First-principles data

orthorhombic LiFe₂ZnAs₂ in No. 51 by DFT (PBEsol) → volume per atom 13.9 Å3/atom
(112̄0)-oriented rhombohedral ZrSiC₂ surface in No. 160, 8.2 Å thin film by hybrid DFT (HSE06) → electron affinity χ 2.62 eV
C16 Zr₂Ni, neutral zirconium-on-nickel antisite defect (Zr_Ni), 24-atom supercell by DFT (PBE) → density of electronic states g(E) within roughly 0.4 eV on either side of the Fermi level 1.208 states/eV per atom
hexagonal TaN in No. 189 by DFT (r2SCAN) → density of electronic states g(E) within roughly 0.2 eV on either side of the Fermi level 0.087 states/eV per atom